{"formula": "oxygen vacancy in amorphous In–Ga–Zn–O (In:Ga:Zn = 2:1:1)", "case": "structure 5, 171 atoms per cell, E_F = E_C, μ = ½E(O₂)", "xc": "HISS", "remark": "a learned potential made the glass; not checked against measurements", "formation energy at the most stable site (charge 0) [eV]": 2.11}